We ran PBEsol on fcc Ga and found that its heat of formation is 0.02 eV atom⁻¹.
When ScLaTeO6 (No. 149) is calculated with r2SCAN, the heat of formation is -2.71 eV atom⁻¹.
When La3SbO3 (No. 12) is calculated with r2SCANh, the heat of formation is -3.13 eV atom⁻¹.
We ran r2SCAN on Zn2RhBa3 (No. 62) and found that its heat of formation is -0.27 eV atom⁻¹.
When Sb2Te3 (R-3m) is measured, the formation enthalpy is -0.117 eV/atom (rhombohedral, 298 K). When Sb2Te3 (R-3m) is calculated with r2SCAN+rVV10, the heat of formation is 0.04 eV atom⁻¹.
We ran r2SCAN on ZnCu2SiSeS3 (No. 8) and found that its heat of formation is -0.62 eV atom⁻¹.
When BiTl2Au (No. 63) is calculated with r2SCAN+rVV10, the heat of formation is -0.01 eV atom⁻¹.
We ran HSE06 on jervisite (ScNaSi2O6) and found that its heat of formation is -3.04 eV atom⁻¹.
We ran r2SCAN on In2SbTe (No. 123) and found that its heat of formation is -0.25 eV atom⁻¹.
When Ti3O (No. 163) is calculated with r2SCAN, the heat of formation is -1.52 eV atom⁻¹.
We ran r2SCANh on Zn5TeSe4 (No. 82) and found that its heat of formation is -0.84 eV atom⁻¹.
When cubic BiAgCs2Cl6 is calculated with r2SCAN+rVV10, the heat of formation is -1.64 eV atom⁻¹.
Measurements on PdTe2 (P-3m1) find a formation enthalpy of -75.75 kJ/mol (298.15 K, solution calorimetry). When PdTe2 (P-3m1) is calculated with r2SCAN+rVV10, the heat of formation is -0.35 eV atom⁻¹.
We ran r2SCAN on Cd3MgSe4 (No. 215) and found that its heat of formation is -0.94 eV atom⁻¹.
We ran r2SCAN on quartz-type BPO4 and found that its heat of formation is -2.45 eV atom⁻¹.
When WSi (No. 129) is calculated with r2SCAN, the heat of formation is -0.22 eV atom⁻¹.